Simulation summary

| Crystal | Space group | Theory | Net magnetic moment [μB per atom] |
|---|---|---|---|
| Cu₃Mn₃S₈ | R3̄m | r²SCAN | 0.6 |
| Ba₆Mn₅O₁₅ | R32 | r2SCAN+U | 0.0 |